Within RPBE, a Ge dangling bond (backed by three Ge) near the interface of HfO2 on Ge(001) (0.6 Å into the Ge from interface 1, the upper (001) face of Ge against HfO2, total charge 0, reaction: Ge-H → H in one of that atom's back bonds) (remark: one path at one site in one model; the bonds that change differ from those named; the reactants have a lower arrangement; not checked against measurements) is found to have an energy of the initial state relative to the neutral passivated site alone of 0.02 eV.
adsorbed Al(CH3)2Cl on Al-terminated Al3Ta(110) carrying 7.2 pre-adsorbed Br per nm² (A = 1.4 nm²) was studied in rev-vdW-DF2 (remark: the surface itself rearranges; the layer rearranges into a lower form than its reference; may include a further rebuilding of the surface), where its shortest Cl-Al distance (adsorbate Cl, surface Al) equals 2.27 Å, its Al-C bond length of the adsorbed species equals 1.95 Å and its Al-Cl bond length of the adsorbed species equals 2.35 Å.
The B_{Al}-Y_{Al} complex in wurtzite AlN (charge -1, spin 1/2, about Cs symmetry, nucleus: N with 1 B at 1.52 Å, 2 Al at 1.86 Å and 1 Y at 2.17 Å, 1.52 Å from the atom with the most spin) was studied in PBEsol on HSE06 geometries (remark: the sign means little, as η is near 1), where its ¹⁴N NQCC equals 1.34 MHz.
Within r2SCAN+rVV10 on rescaled r2SCAN geometries, the point defect Br_{i} in NiSi [No. 62] (Br_Si plus the kicked-out Si atom, p_HBr = p_H2 = 1 bar, competing compounds not considered) (remark: not checked against measurements; the small cell strains the interstitial, raising its energy) is found to have a log10 of the equilibrium concentration of dissolved Br in atoms per host atom at 100 °C of -85.3, a log10 of the equilibrium concentration of dissolved Br in atoms per host atom at 400 °C of -49.6 and a log10 of the equilibrium concentration of dissolved Br in atoms per host atom at 800 °C of -33.0.